Computed values

Within r2SCAN+rVV10, a (001)-oriented surface of Bi1 Lu1 S3 in C2/m, #12 is found to have an ionization potential (IP) of 6.97 eV.

Within r2SCAN, a (101)-oriented surface of scheelite-type lead tungstate is found to have an ionization potential (IP) of 6.23 eV.

A (101)-oriented surface of B2 Be1 Ge2 O8 in I4_1/acd, #142 was studied in r2SCAN, where its ionization potential (IP) equals 7.46 eV.

A (111)-oriented surface of Al1 Fe1 Li2 O4 in P2/m, #10 was studied in r2SCAN+U, where its ionization potential (IP) equals 5.07 eV.